Computed values

1. Al₆CuCoPt₄ (I4/mmm, #139): PBEsol computed bandgap 0.00 eV
2. Cs2K2CdP2 (R-3m), (11-20) surface, 5.8 Å film: HSE06 computed bandgap 0.97 eV